{"formula": "zinc-blende SiGe", "sg": "F-43m", "case": "(110) surface, 13.9 Å film, hydrogen-capped", "xc": "SevenNet-l3i5 (machine-learned potential)", "surface formation energy with respect to the bulk and H2 molecules [J m-2]": 0.281}